Computed values

compound  system  method  remark  result
α-cristobalite SiO2(101) with 4.9 single silanols per nm²  reaction O-Si(SiCl3)Cl2* + H2O + NH3 → O-Si(SiCl3)Cl(OH)* + NH3·HCl (co-reactant's ligand exchange; following O-H* + Si2Cl6 → O-Si(SiCl3)Cl2* + HCl; the grafted Si is bonded to one O of the surface; SiCl3 = trichlorosilyl), 1.63 nm² cell  rev-vdW-DF2//r2SCAN+rVV10  not checked against measurements  co-adsorption energy of both molecules before reaction (negative if bound) -1.23 eV; reaction energy (from the separated reactants to the adsorbed products, before desorption) -2.16 eV
β-Si3N4(0001) with 6.0 Si-H and 6.0 NH per 100 Å²  etch step (*N)2(*NH)SiH + HF(g) + NH3(g) → (*N)2SiHF···*NH2 + NH3(g) (HF adding across the Si-N back bond (to *NH), with NH3 as the proton's relay), 1.50 nm² supercell  RPBE//r2SCAN+rVV10  not checked against measurements  co-adsorption energy of both molecules before reaction (negative if bound) -0.56 eV; reaction energy (from the separated reactants to the separated products) 0.42 eV; reaction energy (from the separated reactants to the adsorbed products, before desorption) 0.71 eV; desorption energy of the gaseous product -0.29 eV